{"compound": "RuCuAl", "space_group": "F-43m", "method": "PET-OMat-S (machine-learned potential)", "remark": "without LO-TO splitting", "highest-frequency Γ mode without LO–TO splitting [cm⁻¹]": 280}
{"compound": "TiTaGe2", "space_group": "P4/mmm", "method": "PBEsol", "remark": "without LO-TO splitting", "highest-frequency Γ mode without LO–TO splitting [cm⁻¹]": 226}
{"compound": "Hf3Si3N8", "space_group": "Pm", "method": "PET-OMat-S (machine-learned potential)", "remark": "without LO-TO splitting", "highest-frequency Γ mode without LO–TO splitting [cm⁻¹]": 948}
{"compound": "MoOS", "space_group": "F-43m", "system": "+1.8% shear deformation between [001] and [110]", "method": "PBE", "remark": "without LO-TO splitting", "highest-frequency Γ mode without LO–TO splitting [cm⁻¹]": 387}
{"compound": "La2RuAlO6", "space_group": "I4/m", "method": "MACE-MPA-0 (machine-learned potential)", "remark": "without LO-TO splitting", "highest-frequency Γ mode without LO–TO splitting [cm⁻¹]": 631}
{"compound": "BiInSe3", "system": "two-dimensional (2D) nanosheet, biaxial in-plane strain ε = +0.8%", "method": "CHGNet 0.3.0 (machine-learned potential)", "remark": "without LO-TO splitting", "highest-frequency Γ mode without LO–TO splitting [cm⁻¹]": 142}
{"compound": "CsK3Cl4", "space_group": "Pm-3m", "system": "+1.6% biaxial strain in the (001) plane, other dimensions held", "method": "PBE", "remark": "without LO-TO splitting", "highest-frequency Γ mode without LO–TO splitting [cm⁻¹]": 157}
{"compound": "NiCo2Ge", "space_group": "Fm-3m", "method": "PBEsol", "remark": "without LO-TO splitting", "highest-frequency Γ mode without LO–TO splitting [cm⁻¹]": 270}
{"compound": "In5SbAs4", "space_group": "Cm", "method": "SevenNet-l3i5 (machine-learned potential)", "remark": "without LO-TO splitting", "highest-frequency Γ mode without LO–TO splitting [cm⁻¹]": 200}
{"compound": "Ge5Si", "space_group": "Imm2", "method": "Tersoff (force field)", "remark": "without LO-TO splitting", "highest-frequency Γ mode without LO–TO splitting [cm⁻¹]": 427}
{"compound": "WTi3O8", "space_group": "C222", "method": "SevenNet-l3i5 (machine-learned potential)", "remark": "without LO-TO splitting", "highest-frequency Γ mode without LO–TO splitting [cm⁻¹]": 688}
{"compound": "alpha-TiNBr", "space_group": "Pmmn", "method": "LDA", "remark": "without LO-TO splitting", "highest-frequency Γ mode without LO–TO splitting [cm⁻¹]": 671}
{"compound": "CaCd2P2", "space_group": "P-3m1", "system": "at 6 gigapascals", "method": "PBEsol", "remark": "without LO-TO splitting", "highest-frequency Γ mode without LO–TO splitting [cm⁻¹]": 286}
{"compound": "Sn3S2Se", "space_group": "I4/mmm", "method": "PET-OMat-S (machine-learned potential)", "remark": "without LO-TO splitting", "highest-frequency Γ mode without LO–TO splitting [cm⁻¹]": 161}
{"compound": "rhombohedral Ni3Se2", "space_group": "R32", "method": "LDA", "remark": "without LO-TO splitting", "highest-frequency Γ mode without LO–TO splitting [cm⁻¹]": 293}
{"compound": "InBNP", "space_group": "R3m", "method": "PBE+D3(BJ)", "remark": "without LO-TO splitting", "highest-frequency Γ mode without LO–TO splitting [cm⁻¹]": 950}
{"compound": "Pt2CuAl6", "space_group": "I4/mmm", "system": "+0.75% biaxial strain in the (001) plane", "method": "MACE-MPA-0 (machine-learned potential)", "remark": "without LO-TO splitting", "highest-frequency Γ mode without LO–TO splitting [cm⁻¹]": 291}
{"compound": "PbGeC2", "space_group": "P-4m2", "system": "uniaxial strain ε = +2% along [110]", "method": "PBE", "remark": "without LO-TO splitting", "highest-frequency Γ mode without LO–TO splitting [cm⁻¹]": 604}
{"compound": "LiGaMo2O8", "space_group": "P-1", "system": "-3.6% biaxial strain in the (010) plane", "method": "r2SCAN", "remark": "without LO-TO splitting", "highest-frequency Γ mode without LO–TO splitting [cm⁻¹]": 1004}
{"compound": "fluorite-type ScH2", "space_group": "Fm-3m", "system": "ε_biax = +3% in the (001) plane", "method": "PBEsol", "remark": "without LO-TO splitting", "highest-frequency Γ mode without LO–TO splitting [cm⁻¹]": 1181}
{"compound": "SnSeTe", "system": "sheet", "method": "PET-OMat-S (machine-learned potential)", "remark": "without LO-TO splitting", "highest-frequency Γ mode without LO–TO splitting [cm⁻¹]": 188}
{"compound": "LiZn4PBi2", "space_group": "P4/mmm", "method": "PET-OMat-S (machine-learned potential)", "remark": "without LO-TO splitting", "highest-frequency Γ mode without LO–TO splitting [cm⁻¹]": 405}
{"compound": "MgCu2-type ZrV2", "method": "MACE-MPA-0 (machine-learned potential)", "remark": "without LO-TO splitting", "highest-frequency Γ mode without LO–TO splitting [cm⁻¹]": 144}
{"compound": "NaLiAl2S4", "space_group": "C2221", "method": "PBEsol", "remark": "without LO-TO splitting", "highest-frequency Γ mode without LO–TO splitting [cm⁻¹]": 498}